Simulation summary

DFT (PBE) run on Pt3CoGeSi3 in No. 6, pressure: 8 GPa finished: N(E) within ~0.2 eV of EF = 0.282 states/eV per atom